Simulation summary

Compound	Space group	Case	Method	Remark	Result
tetragonal Sr$_4$PdCd$_3$	P4/mmm	-	r²SCAN+rVV10	-	K$_0$ 33 GPa
cubic Ca$_3$YF$_9$	Pm$\bar{3}$m	-	r²SCAN+rVV10	-	net magnetization 0.00 μB/atom
Fe2P-type Pt2Ge	P-62m	-	DFT (r2SCAN)	-	K$_0$ 187 GPa
monoclinic Mo$_6$Os	C2/m	-	DFT (r2SCAN)	-	modulus of rigidity (G) 114 GPa; modulus of elasticity 301 GPa
rhombohedral Mg$_3$Ni$_4$ScTi$_8$O$_{24}$	R$\bar{3}$	-	DFT (r2SCAN)	the magnetic order is undecided	net magnetization 0.07 μB/atom
(110) tetragonal HgBeO$_2$ surface	I$\bar{4}$m2	-	band alignment in G0W0 (on r²SCAN's bands)	-	G0W0 ionization potential 7.12 eV; electron affinity χ of the lowest-energy surface from G_0W_0 5.04 eV
tetragonal NbF$_4$	I4/mmm	-	r²SCAN+rVV10	-	mean atomic volume 13.1 Å³ per atom
cubic Y$_4$Hg$_3$F$_{18}$	I$\bar{4}$3m	-	DFT (r2SCAN)	-	modulus of rigidity (G) 25 GPa; modulus of elasticity 68 GPa
AuSbP2F12	Cmce	-	HSE06+D3	-	net magnetization 0.00 μB/atom
cubic InSCl	F$\bar{4}$3m	-	r²SCAN+rVV10	-	density 4.05 g/cm3; ΔE vs. competing phases 49 meV atom⁻¹; cohesive energy of the solid 3.36 eV atom⁻¹
trigonal LiTa$_6$Nb$_{12}$C$_{15}$S$_6$	P31m	-	DFT (r2SCAN)	-	Fermi-level density of states 0.12 per eV per atom
rhombohedral CsPt$_2$Se$_3$	R$\bar{3}$m	-	r²SCAN+rVV10	-	mean atomic volume 27.9 Å³ per atom
(21$\bar{3}$1) rhombohedral Zr$_2$Fe$_3$Co surface	R$\bar{3}$m	-	DFT (r2SCAN)	-	γ$_{surf}$ 2.42 J/m^2
(22$\bar{4}$1) hexagonal Ni$_2$PtGa$_3$ surface	P6/mmm	without spin polarization	DFT (r2SCAN)	-	γ$_{surf}$ 1.59 J/m^2
triclinic Y$_7$Cu$_{15}$ZnTaO$_{32}$	P1	-	r²SCAN+U	-	ΔE$_f$ -1.96 eV atom⁻¹
tetragonal Mn$_2$Co$_3$Sb$_4$	P4$_2$/m	-	DFT (r2SCAN)	-	ΔE$_f$ -0.08 eV atom⁻¹